Computed values

According to rev-vdW-DF2, atomically adsorbed hydrogen on F-covered NbSi₂(101̄2) (Si-terminated, initial F coverage 13.7 per nm²) (1.53 nm² cell) (remark: this method missed its lab check on clean surfaces; the surface itself rearranges; may include a further rebuilding of the surface) has a formation energy relative to H₂(g) of -0.27 eV and an adsorption energy relative to that on the clean surface (positive = destabilized) of 0.18 eV.

At the DFT (r2SCAN) level, an O atom in an interstitial position near the boundary between monoclinic HfO₂(001) and amorphous SiO₂ (2.2 Å into the monoclinic HfO2 from interface 1, bonded to 2 Hf + 1 O at charge +2, bonded to 2 Hf + 1 Si at charge -2, Fermi level at the VBM of monoclinic HfO2, against O2 molecules) (remark: one site in one model; not converged with the cell's size; its depth differs with its charge; not checked against measurements) shows a defect formation energy in charge state +2 of -0.31 eV.

At the r2SCAN+rVV10//rev-vdW-DF2 level, NH₂NH on N(CH₃)₂/Mo(110) at a precoverage of 4.5 N(CH₃)₂/nm² (1.12 nm² cell) (remark: the same calculation in rev-vdW-DF2 missed its lab check on clean surfaces; the layer rearranges into a higher form than its reference, and a lower one may exist) shows a formation energy ΔEf with respect to gaseous NH₃ and H₂ of 0.73 eV and an adsorption energy relative to that on the clean surface (positive = destabilized) of 1.08 eV.

At the DD-PBE0 level, an interstitial O2 molecule in amorphous In-Zn oxide (In:Zn = 1:2) (at a site beside a void where it rests at charge 0 as a triplet O2 molecule, with O bonded to Zn at 2.44 Å, and O bonded to Zn at 2.21 Å, Zn at 2.38 Å, Fermi level at the conduction band minimum, against O2 gas) (remark: a learned potential made the glass; not checked against measurements, and a related check on crystals missed; without dispersion; one site in one model) shows a formation energy in charge state -1 of 0.21 eV and a formation energy in charge state -2 of -0.07 eV.

At the optB88-vdW//rev-vdW-DF2 level, SiH₃SiH* on NiSi(010) (Ni/Si termination, cell with b < a < c) (remark: the same calculation in rev-vdW-DF2 missed its lab check) shows a formation energy ΔEf with respect to gaseous SiH₄ and H₂ of -1.44 eV.

According to rev-vdW-DF2, the SiH₃SiH₂ adsorbate on the silicon-terminated (110) face of Mo₃Si already covered by 14.8 additional silicon atoms per square nanometer (1.35 nm² cell) (remark: this method missed its lab check on clean surfaces; the layer has a lower arrangement that the search missed) has a formation energy ΔEf with respect to gaseous SiH₄ and H₂ of -0.68 eV.

According to r2SCAN+rVV10//rev-vdW-DF2, atomic C adsorbed on Ru/Si-terminated CsCl-type RuSi(110) precovered with 6.2 CO per nm² (0.97 nm² cell) (remark: the same calculation in rev-vdW-DF2 missed its lab check on clean surfaces) has a formation energy ΔEf with respect to gaseous CH₄ and H₂ of 2.16 eV and an adsorption energy relative to that on the clean surface (positive = destabilized) of -0.14 eV.

At the hybrid DFT (HSE06) level, a near-interface interstitial O atom in the Al₂SiO₅-on-GaN(0001) stack (0.4 Å into the amorphous Al2SiO5 from interface 2, the N face, (000-1), of GaN against Al2SiO5, bonded to 1 H + 1 N at charge 0, bonded to 2 Al at charge -2, Fermi level at the VBM of GaN, against O2 molecules) (remark: one site in one model; includes a wider rearrangement of the stack; the defect moves or rebonds away from this site; not checked against measurements) shows a defect formation energy in charge state -1 of 1.10 eV.